Simulation summary

- Zr6O2N5 (R-3m, no. 166): r²SCAN V/N 12.1 A^3/atom
- Ta2Co3Ir3 (Im-3m): r²SCAN V/N 13.6 A^3/atom
- AgZn2AlO4 (silver zinc aluminum oxide) (I-42m, no. 121): r²SCAN density ρ 5.65 g cm⁻³, energy relative to the most stable decomposition products 91 meV/atom, cohesive energy of the solid 4.41 eV per atom
- Ag3InF6 (silver indium fluoride) (R-3, no. 148): a fit to the RPA's screening (on r²SCAN's bands) range-separation parameter μ 1.40 Å⁻¹
- Lu-Re-Al compound Lu2Re3Al (P63/mmc, no. 194), (10-12) facet: r²SCAN workfunction 3.70 eV
- KGa2Mo6N9 (P-6): r²SCAN formation energy -0.37 eV per atom
- Ni3Mn3V4O16 (R32), (01-12) surface: r²SCAN+U surface energy σ 1.06 J m⁻²
- Ca3Y4S8 (calcium yttrium sulfide) (C2/m, no. 12), neutral S monovacancy (V_S), S-rich: r²SCAN ΔEf 5.14 eV
- NaAgSnTe2 (sodium silver tin telluride) (P4/nmm, no. 129): r²SCAN+rVV10 V/N 28.0 A^3/atom
- BaTiP2 (barium titanium phosphide) (P4/nmm, no. 129): r²SCAN bulk modulus B0 59 GPa
- CsRb2As2Cl9 (P-3m1, no. 164): HSE06 theoretical minimum direct energy gap 3.10 eV
- Pt3Rh6Se16 (P2/m), compare: mixture: PBEsol volume calculated with the PBEsol functional 19.62 A^3/atom, energy of formation ΔEf (GGA-PBEsol) -0.398 eV per atom
- NaLa(CN2)2 (I422): HSE06 theoretical band gap Eg 4.30 eV
- CsIn2GaSb2Te2 (I-4m2), neutral In vacancy, In-rich: r²SCAN+rVV10 ΔEf 2.64 eV
- Ba3InRu2O9 (P63/mmc): r²SCAN theoretical band gap Eg 0.64 eV
- CsCu6O8 (cesium copper oxide) (P42/nmc, no. 137): r²SCAN magnetic moment 0.00 μB/atom
- RbNaIn2O4 (rubidium sodium indium oxide) (R-3m, no. 166): r²SCAN density ρ 6.00 g cm⁻³, energy relative to the most stable decomposition products 6 meV/atom, cohesive energy of the solid 4.05 eV per atom
- GeMoO4 (Cmmm, no. 65): r²SCAN+U maximum on-site magnetic moment 1.07 μB, energy by which FM order is favored over the best competing order -149 meV per magnetic atom
- Sc3ON2 (Immm, no. 71): r²SCAN magnetic moment 0.00 μB/atom
- Y2C2Te (I41/amd, no. 141): r²SCAN+rVV10 V/N 19.7 A^3/atom
- Sc5Hf3N8 (scandium hafnium nitride) (R-3m, no. 166): r²SCAN V/N 11.4 A^3/atom
- Zn2Ni11O13 (Immm), neutral Ni vacancy: r²SCAN+U total magnetic moment change ΔM upon vacancy formation 0.00 μB
- ScCu3As2 (scandium copper arsenide) (P-3m1, no. 164): r²SCAN density ρ 7.04 g cm⁻³, energy relative to the most stable decomposition products 73 meV/atom, cohesive energy of the solid 4.04 eV per atom, electronic density of states at the Fermi level N(EF) 0.07 per eV per atom
- ordered In0.5Al0.5P (I-42d, no. 122), Ca incorporated on the Al sublattice (Ca_Al): the study of a defect in HSE06 (with r²SCAN's lattice and size correction) acceptor transition level of the defect above the valence band maximum (HSE06) 0.43 eV, HSE06 trap depth of the deepest defect level, relative to the nearest band edge 0.43 eV